monoclinic Co₃Cl₅Br in #8 | r2SCAN0 | calculated E_gap 4.96 eV